DFT results

AgCd2InS4 (I-42m), holes
functional: HSE06 + spin-orbit coupling
Seebeck coefficient at 900 K and a carrier concentration of 1e+18 cm⁻³: 740 μV/K
Seebeck coefficient at 900 K and a carrier concentration of 1e+19 cm⁻³: 542 μV/K
Seebeck coefficient at 900 K and a carrier concentration of 1e+20 cm⁻³: 346 μV/K
Seebeck coefficient at 900 K and a carrier concentration of 1e+21 cm⁻³: 167 μV/K

TiMo2Se4S2 (P3m1), holes
functional: HSE06 + spin-orbit coupling
Seebeck coefficient at 900 K and a carrier concentration of 1e+18 cm⁻³: 31 μV/K
Seebeck coefficient at 900 K and a carrier concentration of 1e+19 cm⁻³: 34 μV/K
Seebeck coefficient at 900 K and a carrier concentration of 1e+20 cm⁻³: 66 μV/K
Seebeck coefficient at 900 K and a carrier concentration of 1e+21 cm⁻³: 104 μV/K

BaP3 (C2/m), electron carriers
functional: r²SCAN + spin-orbit coupling
remark: The undoped crystal's own electrons and holes change the coefficient by 10 μV/K or more up to 10¹⁹ per cm³ at 900 K, and the second set's often at heavier doping and lower temperature too. Those values hang on the gap, and on giving electrons and holes the same relaxation time. r2SCAN usually makes a gap too narrow. HSE06 gives these bands a gap of 1.16 eV
Seebeck coefficient at 900 K and a carrier concentration of 1e+18 cm⁻³: -345 μV/K
Seebeck coefficient at 900 K and a carrier concentration of 1e+19 cm⁻³: -374 μV/K
Seebeck coefficient at 900 K and a carrier concentration of 1e+20 cm⁻³: -194 μV/K
Seebeck coefficient at 900 K and a carrier concentration of 1e+21 cm⁻³: -60 μV/K

TlSbP2S6 (P21), holes
functional: HSE06 + spin-orbit coupling
Seebeck coefficient at 900 K and a carrier concentration of 1e+18 cm⁻³: 746 μV/K
Seebeck coefficient at 900 K and a carrier concentration of 1e+19 cm⁻³: 548 μV/K
Seebeck coefficient at 900 K and a carrier concentration of 1e+20 cm⁻³: 349 μV/K
Seebeck coefficient at 900 K and a carrier concentration of 1e+21 cm⁻³: 146 μV/K

LaMg2TaN4 (Pmn21), holes
functional: r²SCAN + spin-orbit coupling
Seebeck coefficient at 900 K and a carrier concentration of 1e+18 cm⁻³: 783 μV/K
Seebeck coefficient at 900 K and a carrier concentration of 1e+19 cm⁻³: 585 μV/K
Seebeck coefficient at 900 K and a carrier concentration of 1e+20 cm⁻³: 388 μV/K
Seebeck coefficient at 900 K and a carrier concentration of 1e+21 cm⁻³: 197 μV/K

LiYCu2P2 (P-3m1), hole transport
functional: r²SCAN + spin-orbit coupling
remark: The undoped crystal's own electrons and holes change the coefficient by 10 μV/K or more up to 10²⁰ per cm³ at 300 K, up to 10²¹ at 600 K and up to 10²¹ at 900 K, and the second set's often at heavier doping and lower temperature too. Those values, of which some even have their sign reversed, hang on the overlap, and on giving electrons and holes the same relaxation time. r2SCAN can close a real gap. HSE06 gives these bands no gap
Seebeck coefficient at 900 K and a carrier concentration of 1e+18 cm⁻³: -13 μV/K
Seebeck coefficient at 900 K and a carrier concentration of 1e+19 cm⁻³: -12 μV/K
Seebeck coefficient at 900 K and a carrier concentration of 1e+20 cm⁻³: -8 μV/K
Seebeck coefficient at 900 K and a carrier concentration of 1e+21 cm⁻³: 47 μV/K

cubic double perovskite Sr2AlNbO6, hole transport
functional: r²SCAN + spin-orbit coupling
Seebeck coefficient at 900 K and a carrier concentration of 1e+18 cm⁻³: 841 μV/K
Seebeck coefficient at 900 K and a carrier concentration of 1e+19 cm⁻³: 642 μV/K
Seebeck coefficient at 900 K and a carrier concentration of 1e+20 cm⁻³: 444 μV/K
Seebeck coefficient at 900 K and a carrier concentration of 1e+21 cm⁻³: 248 μV/K

PbTi2O5 (Pmmn), hole transport
functional: r²SCAN + spin-orbit coupling
Seebeck coefficient at 900 K and a carrier concentration of 1e+18 cm⁻³: 766 μV/K
Seebeck coefficient at 900 K and a carrier concentration of 1e+19 cm⁻³: 567 μV/K
Seebeck coefficient at 900 K and a carrier concentration of 1e+20 cm⁻³: 370 μV/K
Seebeck coefficient at 900 K and a carrier concentration of 1e+21 cm⁻³: 180 μV/K

Ag2GeO3 (P212121), hole transport
functional: r²SCAN + spin-orbit coupling
remark: The undoped crystal's own electrons and holes change the coefficient by 10 μV/K or more up to 10¹⁹ per cm³ at 600 K and up to 10²⁰ at 900 K, and the second set's often at heavier doping and lower temperature too. Those values, of which some even have their sign reversed, hang on the gap, and on giving electrons and holes the same relaxation time. r2SCAN usually makes a gap too narrow. HSE06 gives these bands a gap of 1.29 eV
Seebeck coefficient at 900 K and a carrier concentration of 1e+18 cm⁻³: -241 μV/K
Seebeck coefficient at 900 K and a carrier concentration of 1e+19 cm⁻³: -213 μV/K
Seebeck coefficient at 900 K and a carrier concentration of 1e+20 cm⁻³: 202 μV/K
Seebeck coefficient at 900 K and a carrier concentration of 1e+21 cm⁻³: 185 μV/K

InBF4 (Pnma), electron carriers
functional: r²SCAN + spin-orbit coupling
Seebeck coefficient at 900 K and a carrier concentration of 1e+18 cm⁻³: -676 μV/K
Seebeck coefficient at 900 K and a carrier concentration of 1e+19 cm⁻³: -478 μV/K
Seebeck coefficient at 900 K and a carrier concentration of 1e+20 cm⁻³: -284 μV/K
Seebeck coefficient at 900 K and a carrier concentration of 1e+21 cm⁻³: -116 μV/K

O3-NaRhO2, hole transport
functional: r²SCAN + spin-orbit coupling
remark: The undoped crystal's own electrons and holes change the coefficient by 10 μV/K or more up to 10¹⁸ per cm³ at 900 K, and the second set's often at heavier doping and lower temperature too. Those values hang on the gap, and on giving electrons and holes the same relaxation time. r2SCAN usually makes a gap too narrow. HSE06 gives these bands a gap of 3.22 eV; The holes are so heavy that they may hop rather than move in bands, which the calculation assumes
Seebeck coefficient at 900 K and a carrier concentration of 1e+18 cm⁻³: 887 μV/K
Seebeck coefficient at 900 K and a carrier concentration of 1e+19 cm⁻³: 704 μV/K
Seebeck coefficient at 900 K and a carrier concentration of 1e+20 cm⁻³: 506 μV/K
Seebeck coefficient at 900 K and a carrier concentration of 1e+21 cm⁻³: 306 μV/K

Ba2BiScO6 (Fm-3m), electron carriers
functional: r²SCAN + spin-orbit coupling
Seebeck coefficient at 900 K and a carrier concentration of 1e+18 cm⁻³: -670 μV/K
Seebeck coefficient at 900 K and a carrier concentration of 1e+19 cm⁻³: -472 μV/K
Seebeck coefficient at 900 K and a carrier concentration of 1e+20 cm⁻³: -278 μV/K
Seebeck coefficient at 900 K and a carrier concentration of 1e+21 cm⁻³: -111 μV/K

Ag2In2TeS3 (C2), holes
functional: HSE06 + spin-orbit coupling
Seebeck coefficient at 900 K and a carrier concentration of 1e+18 cm⁻³: 722 μV/K
Seebeck coefficient at 900 K and a carrier concentration of 1e+19 cm⁻³: 526 μV/K
Seebeck coefficient at 900 K and a carrier concentration of 1e+20 cm⁻³: 334 μV/K
Seebeck coefficient at 900 K and a carrier concentration of 1e+21 cm⁻³: 165 μV/K

Ta2NiS5 (Cmcm), electron carriers
functional: r²SCAN + spin-orbit coupling
remark: The undoped crystal's own electrons and holes change the coefficient by 10 μV/K or more up to 10²⁰ per cm³ at 300 K, up to 10²¹ at 600 K and up to 10²¹ at 900 K, and the second set's often at heavier doping and lower temperature too. Those values hang on the gap, and on giving electrons and holes the same relaxation time. r2SCAN usually makes a gap too narrow. HSE06 gives these bands a gap of 0.46 eV
Seebeck coefficient at 900 K and a carrier concentration of 1e+18 cm⁻³: -31 μV/K
Seebeck coefficient at 900 K and a carrier concentration of 1e+19 cm⁻³: -32 μV/K
Seebeck coefficient at 900 K and a carrier concentration of 1e+20 cm⁻³: -47 μV/K
Seebeck coefficient at 900 K and a carrier concentration of 1e+21 cm⁻³: -98 μV/K

Ba3SeS2 (Immm), electron carriers
functional: HSE06 + spin-orbit coupling
Seebeck coefficient at 900 K and a carrier concentration of 1e+18 cm⁻³: -640 μV/K
Seebeck coefficient at 900 K and a carrier concentration of 1e+19 cm⁻³: -442 μV/K
Seebeck coefficient at 900 K and a carrier concentration of 1e+20 cm⁻³: -248 μV/K
Seebeck coefficient at 900 K and a carrier concentration of 1e+21 cm⁻³: -89 μV/K

YMoB4 (Pbam), electron carriers
functional: r²SCAN + spin-orbit coupling
remark: The undoped crystal's own electrons and holes change the coefficient by 10 μV/K or more up to 10¹⁸ per cm³ at 300 K, up to 10¹⁹ at 600 K and up to 10²⁰ at 900 K, and the second set's often at heavier doping and lower temperature too. Those values hang on the gap, and on giving electrons and holes the same relaxation time. r2SCAN usually makes a gap too narrow. HSE06 gives these bands a gap of 0.54 eV
Seebeck coefficient at 900 K and a carrier concentration of 1e+18 cm⁻³: -17 μV/K
Seebeck coefficient at 900 K and a carrier concentration of 1e+19 cm⁻³: -42 μV/K
Seebeck coefficient at 900 K and a carrier concentration of 1e+20 cm⁻³: -212 μV/K
Seebeck coefficient at 900 K and a carrier concentration of 1e+21 cm⁻³: -166 μV/K